Computed values

Crystal, Space group, Case, Theory, Remark, Result
Na5CuSb2, R-3m, -, DFT-PBEsol, -, formation energy from the elements -0.32 eV/atom
BaCdCO3F2, P63/m, -, DFT-r2SCAN, -, minimum optical phonon frequency ω_min at the Γ point (imaginary modes negative) 63.03 cm-1; mean clamped-ion dielectric constant 2.863; orientationally averaged refractive index in the long-wavelength limit 1.692; refractive index difference n_e − n_o -0.109
VRu2Zn, P4/mmm, "-1.5% strain along the [110] axis, no transverse cell relaxation", HSE03, -, minimum optical phonon frequency ω_min at the Γ point (imaginary modes negative) 97.32 cm-1
CdSnSe2, P4/mmm, -, PET-OMat-S (machine-learned potential), -, cell volume per atom 25.8 A^3/atom
GeSiC2, P-6m2, -1% uniaxial strain along [11-20], GFN1-xTB (tight binding), -, E_strained − E_unstrained 1.741 meV atom⁻¹; σ_uniaxial (tensile > 0) -3.059 GPa
Mg2ZnCdHf2O8, Imm2, -, DFT-HSE06, -, density 6.869 g/cm^3; mean nearest-neighbor separation 2.059 angstrom; cell length a 6.128 angstrom; b 6.353 angstrom; unit cell dimension c 8.836 angstrom; average distance from the Hf site to its 6 nearest neighbors 2.088 angstrom
Mo3WO6, R3, -, MS2, doubtful: it includes the strain energy of another functional's geometry, formation energy from the elements -1.76 eV/atom
Li2H6PtO6, P-3, (0001) plane strained biaxially by -1.5%, HSE06+D3, without LO-TO splitting, top zone-centre optical mode 3681 cm-1
Zr4RuRh, P4/mmm, -, DFT-r2SCAN, -, "near-Fermi-level density of states (DOS, window half-width ≈ 0.4 eV) 0.800 states/eV per atom"
NaCl-type chromium monocarbide, -, (110) plane strained biaxially by +0.8%, DFT-r2SCAN, -, minimum optical phonon frequency ω_min at the Γ point (imaginary modes negative) 407.2 cm-1
Lu3InS6, R3, -, SevenNet-0 (machine-learned potential), -, cell volume per atom 23.7 A^3/atom
BaSr2CaSe2S2, P2/m, -, AM05, -, "direction-averaged hole mass m_h (harmonic mean) 0.453 m0; E_mix (ref. BaSr2CaSe4 and BaSr2CaS4, both P2/m) 22.61 meV atom⁻¹"
MgZn2PBr3, Pm, -, r2SCAN+rVV10, -, cell volume per atom 26.4 A^3/atom
CsIF6 (cesium hexafluoroiodate(V)), R-3, (10-10) plane strained biaxially by +1%, DFT-HSE06, -, calculated lowest direct bandgap 5.302 eV
Mo6Mn4CoPd, I4/mmm, -, DFT-PBEsol, -, "near-Fermi-level density of states (DOS, window half-width ≈ 0.4 eV) 0.976 states/eV per atom; Hill-averaged shear modulus G_H 101.8 GPa; Hill-averaged Young's modulus 271.1 GPa; c11 371.4 GPa; c12 235.2 GPa; c13 202.0 GPa"
Hf2PdSi2, Immm, 3 GPa, DFT-HSE06, -, "near-Fermi-level density of states (DOS, window half-width ≈ 0.2 eV) 0.394 states/eV per atom"